According to HSE06, In₂WO₆ [P4₂/mnm, #136] has a calculated direct gap Eg^dir of 3.07 eV, a bandgap calculated with spin–orbit coupling (SOC) of 3.06 eV and a calculated minimum vertical band gap in the presence of SOC of 3.06 eV.
According to HSE06, Rb3BAsP [Cc] has a calculated direct gap Eg^dir of 2.48 eV and a bandgap calculated with spin–orbit coupling (SOC) of 2.25 eV.
According to r2SCAN+rVV10, C12H12N4 [C2/c] has a calculated direct gap Eg^dir of 1.27 eV.
At the HSE06 level, C₆H₁₂Cl₂GeSe₂ [Cmc2₁, #36] shows a calculated direct gap Eg^dir of 3.35 eV and a bandgap calculated with spin–orbit coupling (SOC) of 3.27 eV.
According to HSE06, CaAg₂SiS₄ [I222, #23] has a calculated direct gap Eg^dir of 2.04 eV and a bandgap calculated with spin–orbit coupling (SOC) of 1.46 eV.
According to HSE06, Gd₂O₂ICl [P4mm, #99] has a calculated direct gap Eg^dir of 4.79 eV and a bandgap calculated with spin–orbit coupling (SOC) of 4.39 eV.
According to HSE06, La₂H₄S [R3̄m, #166] has a calculated direct gap Eg^dir of 2.91 eV and a bandgap calculated with spin–orbit coupling (SOC) of 2.80 eV.
At the r2SCAN+rVV10 level, CuSbF₅ [C2/c, #15] shows a calculated direct gap Eg^dir of 1.87 eV and a bandgap calculated with spin–orbit coupling (SOC) of 1.74 eV.